* Rb<sub>2</sub>H<sub>2</sub>Te (C2/c): HSE06+BSE exciton binding energy (lowest direct state) 0.880 eV, photon energy of the first optically allowed exciton resonance 3.120 eV, BSE refractive index at 589 nm 2.275